Simulation summary

rev-vdW-DF2 run on α-cristobalite SiO2(101) with 4.9 single silanols per nm², band of the Hf-O stretch of O bonded to C and Hf (the lower in wavenumber of 2 such; one mode per cell) at the reacting site after the step O-H* + Hf(OEt)4 → O-Hf(OEt)3* + EtOH, 1.6 nm² cell (remark: such values missed their lab check in r2SCAN+rVV10; the product may have lower forms) finished: harmonic wavenumber = 501 cm-1